Compound & Symmetry & Case & Functional & Remark & d$_{min}$(B–X) in bulk, X = any neighboring atom, charge state 0 [Å] & Lowdin charge of B, bulk defect in charge state 0 [e] & ΔV$_{rel}$ (bulk, q = 0) [Å³] \\
\hline
GaAs & F-43m & B on Ga's site at the Ga core of the Lomer edge dislocation, Burgers vector 1/2⟨110⟩, line along ⟨110⟩, glide plane (001), core structure: 5/7 ring, one defect per 16.0 Å of line & r²SCAN & the crystal between the cell's cores is strongly sheared & 2.17 & -0.37 & -21.4 \\